First-principles data

Compound & Space group & Case & Theory & Remark & Result & measured \\
\hline
(001) Cl6 Pb2 Pd1 surface & P2$_1$/c & 8.1 Å thick film & HSE06 hybrid DFT & - & surface energy σ 0.12 J/m^2 & - \\
Hf3Ti2S4Se6 & - & sheet & DFT-LDA & - & calculated largest gap near E$_F$ 0.326 eV; calculated gap between the highest occupied and lowest unoccupied levels 0.326 eV & - \\
Mo1 Se4 Ta1 & Pmma & two-dimensional crystal, 2-layer stack & r2SCAN+rVV10+SOC & - & average DOS within approximately ±0.2 eV of the Fermi level 0.510 states/eV per atom & - \\
Mg4In5Ga & P-1 & (100) surface, 10.2 Å film & HSE06 hybrid DFT & - & average DOS within approximately ±0.2 eV of the Fermi level 0.395 states/eV per atom & - \\
As4 Ca2 Ni3 Pd1 & P-4m2 & gold at the palladium position (AuPd), substituted fraction x = 1/4 & r2SCAN meta-GGA & - & energy of substitution 0.79 eV & - \\
ordered inverse spinel Zn$_2$TiO$_4$ & - & tin at the zinc position (SnZn) (6-fold site), substituted fraction x = 1/8 & DFT-LDA & doubtful: the moment doesn't fit the electron count, so bands are partly filled on this k-mesh & cell spin magnetic moment 1.16 μ_B; highest spin moment of any atom 0.480 μ_B & - \\
(100) As4 Cd2 Ge1 Sn1 surface & I-4 & 6.0 Å thick film & HSE06 hybrid DFT & - & calculated E$_{gap}$ 1.28 eV & - \\
A15 Cr$_3$Ir & - & tin at the iridium position (SnIr), substituted fraction x = 1/8 & r2SCAN+rVV10+SOC & - & energy of substitution 1.34 eV & - \\
Ba1 Fe1 I1 O6 & P312 & - & PET-OMat-S+D3(BJ) (machine-learned potential) & not the ground state & frequency of the lowest Γ-point optical mode (negative values denote imaginary frequencies) 93.05 cm-1 & - \\
Al2 Te6 Zn3 & R3 & - & r2SCAN meta-GGA & - & average electron effective mass 0.17 mₑ & - \\
Ag1 Nb1 Zr2 & - & (110)-oriented film, with a thickness of about 7 Å & HSE12s & - & average DOS within approximately ±0.2 eV of the Fermi level 1.179 states/eV per atom & - \\
scheelite-type YVO$_4$ & I4$_1$/a & - & DD-r2SCANH & - & calculated largest gap near E$_F$ 5.136 eV; calculated gap between the highest occupied and lowest unoccupied levels 5.136 eV & YVO4 (I41/amd): band gap 3.8 eV \\
NbAu & Cmme & (100) surface, 3.6 Å film & HSEsol+SOC & - & calculated E$_{gap}$ 0.00 eV & - \\
C1 I2 Y2 & P-3m1 & neutral yttrium vacancy (VY), 45 atoms per supercell & PBEsol+SOC & doubtful: the moment doesn't fit the electron count, so bands are partly filled on this k-mesh & cell spin magnetic moment 2.146 μ_B; highest spin moment of any atom 0.253 μ_B; magnitude of the largest atomic orbital magnetic moment 0.007 μ_B & - \\
Co3 Ta4 & P6/mmm & neutral tantalum vacancy (VTa) (15-fold site), cobalt-rich, 28 atoms/cell & DFT (PBEsol) & - & formation energy E$_f$ 3.40 eV & - \\
PuNi2Si2 & I4/mmm & neutral Pu vacancy, 40-atom cell, from the pure elements & MACE-MPA-0 (machine-learned potential) & - & formation energy E$_f$ 3.50 eV & - \\
Bi1 I6 Na1 Tl2 & R3 & tellurium at the iodine position (TeI) (site 1 of 2), substituted fraction x = 1/18 & EV93 & - & cell spin magnetic moment 1.002 μ_B; highest spin moment of any atom 0.344 μ_B & - \\
Co1 Ge1 Ta1 & F-43m & - & GW (G0W0 from r2SCAN) & - & calculated largest gap near E$_F$ 1.377 eV; calculated gap between the highest occupied and lowest unoccupied levels 1.377 eV & - \\
NaPSe3 & C2/m & (010) surface, 7.7 Å film & SevenNet-0 (machine-learned potential) & - & surface energy σ 0.08 J/m^2 & - \\
Be1 Cl3 Rb1 & C2/m & bromine at the chlorine position (BrCl) (4-fold site), substituted fraction x = 1/18 & HSE06 hybrid DFT & - & energy of substitution 0.48 eV & - \\
Ag1 Hf1 S4 Y1 & Imma & neutral yttrium vacancy (VY), 28-atom simulation cell, with respect to the elemental phases & SevenNet-l3i5 (machine-learned potential) & - & formation energy E$_f$ 7.64 eV & - \\
(110) Au1 Bi1 Sr2 surface & Fm-3m & 5.6 Å thick film & DFT (PBEsol) & - & electron affinity 2.94 eV & - \\
Nb2Co3Sn & P63/mmc & (10-10) surface, 4.3 Å film & r2SCAN meta-GGA & doubtful & spin polarization around the Fermi energy -31.03 % & - \\
Au4 In4 Sb1 Sn3 & P1 & neutral gold vacancy (VAu) (next to 5 In and 3 Sn), 36 atoms per supercell & HSE06 hybrid DFT & - & average DOS within approximately ±0.4 eV of the Fermi level 0.349 states/eV per atom & - \\